At the r2SCAN+rVV10 level, the band of the O-H stretch of weakly hydrogen-bonded OH bonded to Si and Zn (one mode per cell) at the reacting site before the step Zn-O-H* + HfCl4 → Zn-O-HfCl3* + HCl (earlier: ZnMe2 binds at O-H and loses Me as CH4, then H2O replaces the grafted group's Me with OH, releasing CH4) on α-cristobalite SiO2(101) with 4.9 single silanols per nm² (1.6 nm² cell) (remark: such values missed their lab check in r2SCAN+rVV10) shows a harmonic wavenumber of 3673 cm-1 and a harmonic wavenumber with D in place of H of 2676 cm-1.